First-principles data

When cubic NaCsGeBr₆ [F-43m] is calculated with PBEsol+D3, the bulk modulus is 18 GPa.
When tetragonal Al₃PAs₂ [I-4m2] is calculated with RPBE, the bulk modulus is 69 GPa.